DFT results

| Compound | Symmetry | Theory | Density of states within about 0.4 eV of the Fermi energy [states/eV per atom] |
|---|---|---|---|
| Al₃VC₂P₂ | P3̄m1 | DFT (r2SCAN) | 0.326 |